Calculated properties

* intermetallic VPd8 (space group I4/mmm): DFT (r2SCAN) (remark: metallic, and in good metals electrons carry most of the heat) bulk over shear modulus 2.85, longitudinal sound speed 4.84 km/s, transverse sound speed 2.37 km/s, mean sound speed 2.66 km/s, Debye temperature 323 K, minimum lattice thermal conductivity 0.89 W/(m K)